Computed values

| Compound | Space group | Case | Method | Remark | Result |
|---|---|---|---|---|---|
| methylated amorphous SiO2 with 2.8 × 10¹⁴ Si-CH3/cm² and 1.4 × 10¹⁴ OH/cm² (SiOCH model) | - | trimethoxy(propyl)silane adsorbed, simulation cell cross-section 1.45 nm² | transition-state theory on ωB97M-V//r²SCAN+rVV10 | not checked against measurements; one patch of a glass that a learned potential made; the slab may have a lower form | molecular desorption activation energy from the local Arrhenius slope at 250 °C 0.95 eV; lg(k_des/s⁻¹), molecular desorption, T = 150 °C 8.3; lg(k_des/s⁻¹), molecular desorption, T = 250 °C 10.5; lg(k_des/s⁻¹), molecular desorption, T = 350 °C 12.0; lg(k_des/s⁻¹), molecular desorption, T = 450 °C 13.0 |
| the gas-phase dissociation RuOBr⁻ → RuO + Br⁻ | - | - | ωB97M-V//ωB97X-D3(BJ) | not checked against measurements | dissociation energy D_0 2.40 eV |
| hcp Ru(0001) / D022 Al3Nb(112) junction | - | stack order bottom → top, 13:3 coincidence-lattice match, strained by at most 2%, twist angle 21° between consecutive crystals' close-packed rows | LAK + Landauer transport | the same calculation in r2SCAN missed its lab check on sharp joins of pure metals; an idealized interface; sensitive to the cell, as the crystal has few channels | areal resistance 9.25 fΩ m²; ⟨R⟩ for electrons impinging from the bottom Ru lead 96.1 %; averaged electron reflection probability from the overlying Al3Nb side 26.4 %; areal Landauer conductance 0.06620 ×10¹⁵ S/m² |
| the reaction H2* → 2 H* on Ru(0001) | - | - | harmonic transition-state theory on r²SCAN+rVV10//rev-vdW-DF2 | the same calculation in rev-vdW-DF2 missed its lab check on barriers; it probably has a faster way to split | log10(k_rev/s⁻¹) at 300 °C, per site at unit coverages 7.0; log10 of the reactive sticking probability at 300 °C 0.0 |
| interstitial H in amorphous In-Ga-Zn oxide (In:Ga:Zn = 1:3:2) | - | 168-atom sample no. 8 | HSE06 + transition-state theory with r²SCAN prefactors | a learned potential made the glass; the activation energy is too high, to judge by measurements | log10 of the defect diffusivity in cm²/s, charge +1, 100 °C -17.0; log10 of the defect diffusivity in cm²/s, charge +1, 200 °C -13.7; log10 of the defect diffusivity in cm²/s, charge +1, 300 °C -11.6; log10 of the defect diffusivity in cm²/s, charge +1, 400 °C -10.1 |
| gaseous SiMe2F2⁺ | - | doublet, cation of: difluorodimethylsilane | ωB97X-D3(BJ) | - | zero-point energy 2.106 eV |
| amorphous Si3N4 with 4.3 NH2 and 4.3 NH per nm² | - | C atom (in C4F5; bonded to 2 C and F; C-C 1.33 to 1.43 Å, C-F 1.37 Å) of reacted hexafluorobutadiene (split into C4F5 (on N) and F (on Si)), coverage 0.86 per nm² | r²SCAN ΔSCF on r²SCAN+rVV10 geometries | not checked against measurements; one small patch, and a learned potential made the glass; the surface is metastable, as it has a lower form; other products may be lower | initial-state part of the C 1s shift (relative to C bonded to 2 C and F in gaseous C4F6) -1.45 eV |
| gaseous HfF2Cl⁻ | - | singlet, anion of: chlorodifluorohafnium | ωB97X-D3(BJ) | - | central atom–ligand distance d(Hf–F) 1.935 Å; Hf-Cl internuclear distance 2.413 Å; angle Cl-Hf-F 123 deg; θ(F–Hf–F) 114 deg |
| rutile TiO2 with 2 Al for Ti and 1 O vacancy in 16 formula units | - | lowest arrangement found, (101) film clamped to the lattice of IrO2, space group P1, the ideal rutile cell's axes | GGA-PBEsol | not checked against measurements; the rutile cell can't hold a distortion that may lower it; functionals give different space groups; for one orientation of the dopants; undoped rutile TiO2 comes out much too soft; includes local shifts around the defects | mean polar off-centring of titanium along the a axis 0.036 Å; mean Ti polar displacement along the b axis 0.033 Å; c component of the average Ti polar displacement 0.022 Å |
| asymmetric Σ75 CSL boundary (3 -4 0)/(2 -11 10) (52.2°) with S solute atoms in BCC Mo | - | putative ground state, 2.69 solutes/nm² | r²SCAN | not checked against measurements | segregation energy from its most stable site in bulk Mo, mean per solute atom (negative if bound) -2.98 eV |
| reaction Ni(EtCp)2(g) + 2 SiH4(g) → NiSi2(s) + 2 EtCpH(g) + 3 H2(g) | - | EtCpH: 1-ethylcyclopentadiene | ωB97M-V with measured sublimation enthalpies and rev-vdW-DF2's formation energy of the solid | this method missed its lab check | heat of reaction at 298 K (ΔH) -2.13 eV |
| Si(100)(2×1) with two Cl atoms per dimer (one on each Si) | - | etch step (*Ge)2(*GeCl)SiCl + HCl(g) → (*Ge)(*GeCl)SiCl2 + *GeH (HCl breaking the Si-Ge back bond; Ge in place of three of the site's Si neighbours), supercell cross-section 1.18 nm² | transition-state theory on HSE06-D3(BJ)//r²SCAN+rVV10 | r2SCAN+rVV10 missed its lab check on barriers; a higher saddle may lie on the way | log10 of the rate of passage through the TS in s⁻¹ per free site from the gas-phase reactant at 1 Torr and 25 °C -24.0; log10 of the rate of passage through the TS in s⁻¹ per free site from the gas-phase reactant at 1 Torr and 250 °C -12.5; log10 of the rate of passage through the TS in s⁻¹ per free site from the gas-phase reactant at 1 Torr and 600 °C -6.2; log10 of the forward rate constant (s⁻¹) at 25 °C, starting from the adsorbed reactant -18.0; log10 of the forward rate constant (s⁻¹) at 250 °C, starting from the adsorbed reactant -5.5 |
| AlN | P63mc, no. 186 | He occupying an interstitial site at the IDB* polarity inversion boundary parallel to (10-10), q = 0 | r²SCAN | not checked against measurements | E_seg at the most favorable fault site, negative for attraction to the fault -0.305 eV |
| isolated neutral Ar–Hf atom pair | - | pair energy minus the sum of the isolated-atom energies, lowest state found | scalar-relativistic r²SCAN | not checked against measurements; lacks spin-orbit coupling, which matters here | two-body interaction energy at 2.8 Å separation 0.272 eV; two-body interaction energy at 3 Å separation 0.171 eV; two-body interaction energy at 3.25 Å separation 0.104 eV; two-body interaction energy at 3.5 Å separation 0.061 eV |
| gas-phase dissociative electron attachment e⁻ + GeMe3(NMe2) → GeMe3⁻ + NMe2 | - | - | B2GP-PLYP-D3(BJ)//ωB97X-D3(BJ) | not checked against measurements | minimum energy thermochemically required for the reaction at 0 K 2.12 eV |
| cubic BAs | F-43m | C on B's site, charge +1 | GGA-PBEsol | - | on-site IFC of C (isotropic) 15.8 eV/Å² |